crystal	symmetry	case	method	remark	CBM depth below vacuum [eV]	observed
rhombohedral Al3GaSb4(11-20)	R3m	4.4 Å film	DFT-PBE	-	3.7	-
beta-Ga2O3(110)	-	6.0 Å film	PBE+D3(BJ)	-	4.9	Ga2O3 (C2/m): electron affinity = 4 eV
tetragonal LaSi2TaO8(100)	I-4m2	10.3 Å film	DFT-PBEsol	-	4.0	-
monoclinic Al2Ga2GeO8(001)	C2/m	15.2 Å film	DFT-PBE	-	5.2	-
CrTiBr5Cl	-	2D sheet	DFT-PBE	-	4.8	-
wurtzite GaAs	P63mc	(11-20) surface, 8.1 Å film	DFT-PBE	-	3.8	GaAs (zincblende, F-43m): electron affinity = 4.05 eV (298 K)
In6Te3SeS2	-	sheet	DFT-PBE	doubtful	4.3	-
rutile HfO2	P42/mnm	(100) surface, 12.0 Å film	DFT (LDA)	-	4.0	HfO2 (phase not stated): electron affinity = 2.7 eV
monoclinic MgSiO3(100)	C2/m	18.5 Å film	vdW-DF	-	3.1	-
orthorhombic Si2N2O(110)	Cmc21	14.1 Å film	PBE+D4	-	3.0	-
AgTaS3	Cmcm	(110) surface, 13.2 Å film	DFT-PBE	-	5.5	-
trigonal Al2GaSb3(11-20)	P3m1	8.8 Å film	DFT-PBE	-	4.0	-